First-principles data

* argutite (germanium dioxide), substitutional zinc impurity at the germanium site (ZnGe), M_tot = 3 μ_B at q = +1, M_tot = 2 μ_B at q = 0: DD-r2SCAN (remark: such values missed their lab check) E_rel (q = +1, from the q = 0 geometry) 0.69 eV, Huang-Rhys parameter for charge state +1, from the relaxed geometry of charge state 0 11, ħω_eff, charge state q = +1, along the +1/0 configuration coordinate 51 meV, E_rel (q = 0, from the q = +1 geometry) 0.76 eV, Huang-Rhys parameter for charge state 0, from the relaxed geometry of charge state +1 11, ħω_eff, charge state q = 0, along the +1/0 configuration coordinate 56 meV
* C (space group Fd-3m), S on C's site, net spin 0 μB at charge +2 and 1 μB at charge +1: HISS (remark: such values missed their lab check) E_rel (q = +2, from the q = +1 geometry) 0.58 eV, Huang-Rhys parameter for charge state +2, from the relaxed geometry of charge state +1 7.8, ħω_eff, charge state q = +2, along the +2/+1 configuration coordinate 75 meV, E_rel (q = +1, from the q = +2 geometry) 0.46 eV, Huang-Rhys parameter for charge state +1, from the relaxed geometry of charge state +2 7.1, ħω_eff, charge state q = +1, along the +2/+1 configuration coordinate 66 meV
* 4H-silicon carbide (space group No. 186), ruthenium at an interstitial site (Ru_i), spin magnetic moments of 1 and 0 μB in charge states +1 and 0, respectively, metastable in charge state 0: HSE06 (remark: one charge is never the lowest (negative U); a lower electronic state was found; such values missed their lab check) E_rel (q = +1, from the q = 0 geometry) 0.81 eV, Huang-Rhys parameter for charge state +1, from the relaxed geometry of charge state 0 31, ħω_eff, charge state q = +1, along the +1/0 configuration coordinate 24 meV, E_rel (q = 0, from the q = +1 geometry) 0.55 eV, Huang-Rhys parameter for charge state 0, from the relaxed geometry of charge state +1 19, ħω_eff, charge state q = 0, along the +1/0 configuration coordinate 25 meV
* HfZrO4 (space group Pc), interstitial O, net spin 0 μB at charge +2 and 1 μB at charge +1, in a metastable form at charge +1: HSE06 (remark: one charge is never the lowest (negative U); from an extrapolated curve; such values missed their lab check) E_rel (q = +2, from the q = +1 geometry) 2.68 eV, Huang-Rhys parameter for charge state +2, from the relaxed geometry of charge state +1 38
* ZB gallium arsenide, oxygen-vacancy pair (OAs–VAs), spin magnetic moments of 1 and 0 μB in charge states -1 and -2, respectively, metastable in charge state -1: r²SCAN (remark: one charge is never the lowest (negative U); the same atoms are lower as another defect; such values missed their lab check) E_rel (q = -1, from the q = -2 geometry) 0.31 eV, E_rel (q = -2, from the q = -1 geometry) 0.50 eV
* wurtzite GaN (space group P63mc), Mg on Ga's site next to a vacancy of Ga, net spin 1 μB at charge +1 and 0 μB at charge 0: DD-r2SCAN (remark: such values missed their lab check) E_rel (q = +1, from the q = 0 geometry) 0.61 eV, Huang-Rhys parameter for charge state +1, from the relaxed geometry of charge state 0 15, ħω_eff, charge state q = +1, along the +1/0 configuration coordinate 35 meV, E_rel (q = 0, from the q = +1 geometry) 0.70 eV, Huang-Rhys parameter for charge state 0, from the relaxed geometry of charge state +1 17, ħω_eff, charge state q = 0, along the +1/0 configuration coordinate 37 meV
* c-silicon, gold-carbon pair (Au_Si–C_i), M_tot = 1 μ_B at q = 0, M_tot = 0 μ_B at q = -1: DD-r2SCAN (remark: the spin is unsure; the same atoms are lower as another defect; may be a broken-symmetry spin state; such values missed their lab check) E_rel (q = 0, from the q = -1 geometry) 0.08 eV, Huang-Rhys parameter for charge state 0, from the relaxed geometry of charge state -1 3.8, ħω_eff, charge state q = 0, along the 0/-1 configuration coordinate 21 meV, E_rel (q = -1, from the q = 0 geometry) 0.09 eV, Huang-Rhys parameter for charge state -1, from the relaxed geometry of charge state 0 3.9, ħω_eff, charge state q = -1, along the 0/-1 configuration coordinate 22 meV
* monoclinic hafnium oxide (space group No. 14), fluorine-titanium pair (FO–TiHf), O site with 3 Hf ligands, mean bond length 2.08 Å, net spin moment 0 μB when the charge is +1 and 1 μB when it is 0, metastable geometry at charge 0: HISS (remark: such values missed their lab check) E_rel (q = +1, from the q = 0 geometry) 1.17 eV, Huang-Rhys parameter for charge state +1, from the relaxed geometry of charge state 0 21, ħω_eff, charge state q = +1, along the +1/0 configuration coordinate 51 meV, E_rel (q = 0, from the q = +1 geometry) 1.23 eV, Huang-Rhys parameter for charge state 0, from the relaxed geometry of charge state +1 23, ħω_eff, charge state q = 0, along the +1/0 configuration coordinate 48 meV